DFT results

1. Y4NBr3Cl2 (C2/m): r2SCAN+rVV10 colour parameter L* 65, a* value -4, CIELAB b* -1, chroma in the CIE L*a*b* colour space 4
2. NiIr3 (Pmmm, no. 47): r²SCAN modulus of rigidity 183 GPa, elastic modulus (E) 463 GPa, Poisson's ratio ν 0.27, D_calc 19.7 g cm⁻³, bulk modulus (K) 330 GPa, elastic anisotropy (universal index) 0.38
3. Ba4YMn3O12 (R-3m): HSE theoretical energy gap 0.25 eV
4. C3H10N10O (P-1, no. 2): r2SCAN+rVV10 compression modulus 18 GPa
5. Ti2In (I4/mmm, no. 139): r²SCAN plasma energy 3.49 eV, rms electron group velocity at EF 3.68 ×10⁵ m/s, ρλ 16.5 ×10⁻¹⁶ Ω m², minimum unscreened plasma frequency 2.19 eV, maximum plasma frequency 3.98 eV, resistivity–mean free path product along the best axis 12.7 ×10⁻¹⁶ Ω m²
6. Sr5Ni2Zn5 (C2/m): r²SCAN average net Bader charge per Sr atom 1.27 e, average net Bader charge per Ni atom -0.96 e, average net Bader charge per Zn atom -0.89 e
7. MnAgZn3 (Cmcm, no. 63): r²SCAN plasma energy 4.09 eV, rms electron group velocity at EF 6.44 ×10⁵ m/s, ρλ 20.5 ×10⁻¹⁶ Ω m², minimum unscreened plasma frequency 3.17 eV, maximum plasma frequency 4.61 eV, resistivity–mean free path product along the best axis 16.9 ×10⁻¹⁶ Ω m²
8. CaMgRu2Ge2 (P4mm, no. 99): r²SCAN (remark: metallic, and in good metals electrons carry most of the heat) B/G 1.91, longitudinal sound velocity vL 4.82 km s⁻¹, shear-wave speed cs 2.68 km s⁻¹, average sound velocity 2.98 km s⁻¹, Debye characteristic temperature 333 K, minimum lattice thermal conductivity κ_min 0.80 W/(m K)
9. Pb4Gd3BiO14 (R-3m, no. 166): r²SCAN ΔE_hull 3 meV atom⁻¹, E_coh 4.96 eV atom⁻¹, D_calc 9.18 g cm⁻³, energy of formation including the spin-orbit interaction -1.922 eV atom⁻¹
10. Sn3SbSe6 (P21/m): r2SCAN+rVV10 ΔEf -0.37 eV atom⁻¹
11. C3H4N2O2 (C2/c, no. 15): r2SCAN+rVV10 electron mass 17° off the ab-plane normal 1.3 m₀, electron effective mass along [010] 2.2 m₀, me* (17° from [100]) 2.9 m₀
12. Tl3CuMn2Cl8 (P-3m1, no. 164): r2SCAN+U+rVV10 n(Tl 6s) per atom summed over filled states 2.0, centroid of the occupied Tl 6s PDOS (E_VBM = 0) -5.05 eV, n(Tl 6p) per atom summed over filled states 0.7, n(Cu 3d) per atom summed over filled states 9.9, centroid of the occupied Cu 3d PDOS (E_VBM = 0) -0.58 eV, n(Mn 3d) per atom summed over filled states 5.2
13. Sc3RhC4 (Immm): r²SCAN average net Bader charge per Sc atom 1.69 e, average net Bader charge per Rh atom -0.23 e, average net Bader charge per C atom -1.21 e
14. V2FePt2 (C2/m, no. 12): r²SCAN principal EFG component Vzz at the V site 0.74 ×10²¹ V/m², quadrupole asymmetry parameter for vanadium 0.61, V quadrupolar coupling constant CQ (absolute value) 0.934 MHz, highest-frequency V NQR line 0.192 MHz, principal EFG component Vzz at the Fe site 2.22 ×10²¹ V/m², quadrupole asymmetry parameter for iron 0.57
15. Ca2CdCl6 (C2/m, no. 12): HSE theoretical smallest valence-to-conduction band separation at the same k-point 5.37 eV, theoretical band gap including spin-orbit coupling 5.37 eV
16. CaZnSbH (P3m1): r2SCAN + spin-orbit coupling valence-band ΔSO 0.53 eV, valence-band spin splitting Δv 0.00 meV, CB spin splitting 6 meV